Simulation summary

α-cristobalite SiO2(101) with 4.9 NH2 per nm², etch step (*O)3SiF + HF(g) + HF(g) → (*O)2SiF2 + *OH + HF(g) (HF breaking the Si-O back bond, with a second HF as the proton's relay), 1.63 nm² cell by HSE06-D3(BJ)//r2SCAN+rVV10 with a CCSD(T) cluster correction (remark: r2SCAN+rVV10 missed its lab check on barriers; a better way to the gas may need less; the surface is metastable, as it has a lower form) → maximum energy increase from any state to any later state along the reaction path, counting desorption 1.49 eV
monoclinic HfO2(-111) fluorinated to 18.3 F atoms/nm², surface Hf atom (bonded to 3 O and 4 F, and to N of the adsorbate; 2.0 Å below the adsorbate-free surface's top heavy atom) beside intact adsorbed HNMe2, coverage 0.76 × 10¹⁴ cm⁻² by PBEsol ΔSCF on r2SCAN+rVV10 geometries (remark: its lab check passed, but had no case like this; the surface is metastable, as it has a lower form; a bond of the surface opens; less sure for a transition metal in a compound) → EB(Hf 4f7/2) − EB(substrate Hf 4f7/2) 0.94 eV